{"formula": "Si: the Si(001) surface with 2 P and 2 H added, structure fa1320", "xc": "r2SCAN", "energy from the start [eV]": 0.20}
{"formula": "GaN: GaN with 1 C, 1 Si and 2 H added, and 1 Ga removed, in charge state +2, structure 377bdc", "xc": "PBEsol", "energy from the start [eV]": -4.07}
{"formula": "SiC: 4H-SiC with 1 C, 1 O and 1 P added, in charge state −1, structure 8e7f94", "xc": "r2SCAN", "energy from the start [eV]": -7.79}
{"formula": "Al2O3: the α-Al2O3(0001) surface with 2 F, 2 O and 2 H added, structure 7d326b", "xc": "PBEsol", "energy from the start [eV]": -0.87}
{"formula": "InAs: the InAs(110) surface with 1 O and 2 S added, structure c88027", "xc": "PBEsol", "energy from the start [eV]": 0.00}
{"formula": "HfO2: monoclinic HfO2 with 1 N and 1 H added, structure 694cde", "xc": "PBEsol", "energy from the start [eV]": -0.18}
{"formula": "AlN: AlN with 2 Ge added, and 2 Al and 1 N removed, in charge state +1, structure 05bc81", "xc": "r2SCAN", "energy from the start [eV]": -1.32}
{"formula": "ZrO2: monoclinic ZrO2 with 1 C and 2 Si added, and 2 Zr removed, structure bc2750", "xc": "PBEsol", "energy from the start [eV]": -0.93}